DFT (r2SCAN) predicts that the ScAg/AlGaSb₂(001) interface has an interface energy of -0.21 J/m².
HSE06 + SOC predicts that the junction between In₀.₅₆₂₅Al₀.₄₃₇₅As and InAs₀.₀₆₂₅P₀.₉₃₇₅, strained to InP (001) has an electron barrier from the first layer into the second of -0.168 eV, a hole barrier from the first layer into the second of 0.185 eV, a computed first layer's gap of 1.293 eV and a computed second layer's gap of 1.309 eV.
r2SCAN+rVV10 predicts that CdGeAs₂(110) covered by BaMgF₄(010) has a work of separation of 0.48 J/m², a shortest distance across of 2.39 Å and an interface dipole of -0.69 eV.
DFT (r2SCAN) gives TiN(111)/GaN(10-10) interface with Si substituted for Ga (3.03×10¹⁴ per cm²) (remark: another sort of site lies lower; a lone dopant may differ; an idealized interface; this method failed its lab check on Si and Ge) an electron barrier of 0.40 eV and a hole barrier of 1.95 eV.
r2SCAN+rVV10 predicts that BaZrO₃(110) covered by SrS₂(112) has a work of separation of 1.54 J/m², a shortest distance across of 2.54 Å and an interface dipole of 0.32 eV.
r2SCAN+rVV10 gives BiBrTe on HfSe2 a binding energy of 12.57 meV/Å², a spacing of 3.569 Å and an interface dipole of -0.068 eV.
r2SCAN+rVV10 gives Nb₃B₂(100) covered by Ni₃Se₂(01-12) a work of separation of 3.87 J/m², a shortest distance across of 1.99 Å and a contact potential of 1.46 eV.
r2SCAN+rVV10 with HSE06 band edges gives WSSe monolayer (S side down) in contact with TiN(110) (remark: this method failed a lab check: a barrier's change between two contacts, against spectra) an electron barrier of 0.277 eV and a hole barrier of 1.653 eV.